3-atom Pd cluster on β-Si$_{3}$N$_{4}$(10$\bar{1}$0) with 4.5 NH$_{2}$ and 4.5 NH per nm², most favorable adsorption geometry found, cluster unreacted with the surface
functional: rev-vdW-DF2
remark: the same calculation in r2SCAN+rVV10 missed its lab check; may include a change of the surface itself
−E$_{form}$ per atom of the adsorbed cluster, relative to isolated adatoms (positive = stable): 0.51 eV
E$_{detach}$ (one atom to an isolated adatom): 1.06 eV
energy per metal atom referenced to the bulk phase of the metal: 1.84 eV
average binding energy per atom of the supported cluster, free-atom reference (positive = bound): 2.18 eV

3-atom magnesium cluster adsorbed on θ-TaN(0001) whose next N sites are all filled by NH, most favorable adsorption geometry found, cluster unreacted with the surface
functional: r2SCAN+rVV10
remark: this method missed its lab check; rests on an intact structure that is metastable against reacting with the surface; the program warned about an electronic state; the slab's magnetism may be an artefact; an idealized termination
−E$_{form}$ per atom of the adsorbed cluster, relative to isolated adatoms (positive = stable): -0.16 eV
E$_{detach}$ (one atom to an isolated adatom): -0.37 eV
energy per metal atom referenced to the bulk phase of the metal: -0.03 eV
average binding energy per atom of the supported cluster, free-atom reference (positive = bound): 1.84 eV

4-atom Nb cluster on TiN(111) capped by 1 ML O occupying the N sites of the following layer, most favorable adsorption geometry found, cluster unreacted with the surface
functional: RPBE
remark: the same calculation in r2SCAN+rVV10 missed its lab check; rests on an intact structure that is metastable against reacting with the surface; an idealized termination
−E$_{form}$ per atom of the adsorbed cluster, relative to isolated adatoms (positive = stable): -0.11 eV
energy per metal atom referenced to the bulk phase of the metal: 1.78 eV
average binding energy per atom of the supported cluster, free-atom reference (positive = bound): 4.60 eV

bismuth cluster (n = 3) on a bare WC(0001) substrate with an tungsten-terminated surface, most favorable adsorption geometry found, cluster unreacted with the surface
functional: r2SCAN+rVV10
remark: this method missed its lab check
−E$_{form}$ per atom of the adsorbed cluster, relative to isolated adatoms (positive = stable): 0.06 eV
E$_{detach}$ (one atom to an isolated adatom): 0.28 eV
average binding energy per atom of the supported cluster, free-atom reference (positive = bound): 4.25 eV

Re3 cluster adsorbed on clean InP(110), putative ground state, reactive adsorption included
functional: rev-vdW-DF2
remark: the same calculation in r2SCAN+rVV10 missed its lab check; may include a change of the surface itself; an atom lies within the surface; it reacts with the surface, and a lower structure may well be missing
−E$_{form}$ per atom of the adsorbed cluster, relative to isolated adatoms (positive = stable): 1.25 eV
energy per metal atom referenced to the bulk phase of the metal: 1.76 eV
average binding energy per atom of the supported cluster, free-atom reference (positive = bound): 6.32 eV

a 5-atom Sb cluster on Rh(111), lowest form found, unreacted with the surface
functional: RPBE
remark: the same calculation in r2SCAN+rVV10 missed its lab check
−E$_{form}$ per atom of the adsorbed cluster, relative to isolated adatoms (positive = stable): -0.08 eV
E$_{detach}$ (one atom to an isolated adatom): -0.18 eV
average binding energy per atom of the supported cluster, free-atom reference (positive = bound): 3.90 eV
energy to split into supported clusters of 3 and 2 atoms: -0.32 eV

Re_n cluster (n = 6) adsorbed on a 1T-phase HfS$_{2}$ monolayer, most favorable adsorption geometry found, cluster unreacted with the surface
functional: PBEsol
remark: the same calculation in r2SCAN+rVV10 missed its lab check; a much lower form may have been missed; rests on an intact structure that is metastable against reacting with the surface; the flat form isn't level
−E$_{form}$ per atom of the adsorbed cluster, relative to isolated adatoms (positive = stable): 0.92 eV
energy per metal atom referenced to the bulk phase of the metal: 2.70 eV
average binding energy per atom of the supported cluster, free-atom reference (positive = bound): 6.09 eV
energy to split into supported clusters of 4 and 2 atoms: 4.16 eV

Pt(111)-supported Nb2 cluster, most favorable adsorption geometry found, cluster unreacted with the surface
functional: RPBE
remark: the same calculation in r2SCAN+rVV10 missed its lab check
−E$_{form}$ per atom of the adsorbed cluster, relative to isolated adatoms (positive = stable): -0.45 eV
E$_{detach}$ (one atom to an isolated adatom): -0.91 eV
energy per metal atom referenced to the bulk phase of the metal: 0.31 eV
average binding energy per atom of the supported cluster, free-atom reference (positive = bound): 6.07 eV

Mg_3 supported on single-layer h-BN, most favorable adsorption geometry found, cluster unreacted with the surface
functional: r2SCAN+rVV10
remark: this method missed its lab check
−E$_{form}$ per atom of the adsorbed cluster, relative to isolated adatoms (positive = stable): 0.21 eV
E$_{detach}$ (one atom to an isolated adatom): 0.49 eV
energy per metal atom referenced to the bulk phase of the metal: 1.47 eV
average binding energy per atom of the supported cluster, free-atom reference (positive = bound): 0.35 eV

Ti(0001)-supported Re3 cluster, most favorable adsorption geometry found, cluster unreacted with the surface
functional: RPBE
remark: the same calculation in r2SCAN+rVV10 missed its lab check; the slab's magnetism may be an artefact
−E$_{form}$ per atom of the adsorbed cluster, relative to isolated adatoms (positive = stable): 0.19 eV
E$_{detach}$ (one atom to an isolated adatom): 0.41 eV
energy per metal atom referenced to the bulk phase of the metal: 0.96 eV
average binding energy per atom of the supported cluster, free-atom reference (positive = bound): 6.09 eV

Au_5 cluster supported on a MoSe$_{2}$ monolayer, most favorable adsorption geometry found, cluster unreacted with the surface
functional: r2SCAN+rVV10
remark: this method missed its lab check; the program warned about an electronic state
−E$_{form}$ per atom of the adsorbed cluster, relative to isolated adatoms (positive = stable): 1.29 eV
E$_{detach}$ (one atom to an isolated adatom): 1.42 eV
energy per metal atom referenced to the bulk phase of the metal: 1.49 eV
average binding energy per atom of the supported cluster, free-atom reference (positive = bound): 2.33 eV
energy to split into supported clusters of 3 and 2 atoms: 1.57 eV

Al(111)-supported Pd3 cluster, most favorable adsorption geometry found, cluster unreacted with the surface
functional: RPBE
remark: the same calculation in r2SCAN+rVV10 missed its lab check
−E$_{form}$ per atom of the adsorbed cluster, relative to isolated adatoms (positive = stable): 0.07 eV
E$_{detach}$ (one atom to an isolated adatom): 0.13 eV
average binding energy per atom of the supported cluster, free-atom reference (positive = bound): 3.78 eV

Sb_4/ZnO(10$\bar{1}$0) (wurtzite, bare surface), most favorable adsorption geometry found, cluster unreacted with the surface
functional: HSE06+D3(BJ)//r2SCAN+rVV10
remark: the same calculation in r2SCAN+rVV10 missed its lab check; the flat form isn't level
−E$_{form}$ per atom of the adsorbed cluster, relative to isolated adatoms (positive = stable): 1.05 eV
average binding energy per atom of the supported cluster, free-atom reference (positive = bound): 2.92 eV
energy to split into supported clusters of 2 and 2 atoms: 0.92 eV

Pt4 cluster adsorbed on clean NiAl(110), most favorable adsorption geometry found, cluster unreacted with the surface
functional: r2SCAN+rVV10
remark: this method missed its lab check; a larger cell may hold a lower, longer shape
−E$_{form}$ per atom of the adsorbed cluster, relative to isolated adatoms (positive = stable): 0.18 eV
E$_{detach}$ (one atom to an isolated adatom): 0.21 eV
energy per metal atom referenced to the bulk phase of the metal: 0.24 eV
average binding energy per atom of the supported cluster, free-atom reference (positive = bound): 5.87 eV
energy to split into supported clusters of 2 and 2 atoms: 0.37 eV

W2 cluster adsorbed on clean GaN(10$\bar{1}$0), most favorable adsorption geometry found, cluster unreacted with the surface
functional: r2SCAN+rVV10
remark: this method missed its lab check; the intact adatom is only metastable; rests on an intact structure that is metastable against reacting with the surface
−E$_{form}$ per atom of the adsorbed cluster, relative to isolated adatoms (positive = stable): 0.76 eV
E$_{detach}$ (one atom to an isolated adatom): 1.52 eV

Nb_5 on unpassivated Ge(100) p(2×2) (buckled-dimer reconstruction), most favorable adsorption geometry found, cluster unreacted with the surface
functional: r2SCAN+rVV10
remark: this method missed its lab check; may include a change of the surface itself; an atom lies within the surface; rests on an intact structure that is metastable against reacting with the surface
−E$_{form}$ per atom of the adsorbed cluster, relative to isolated adatoms (positive = stable): 0.14 eV
E$_{detach}$ (one atom to an isolated adatom): -0.53 eV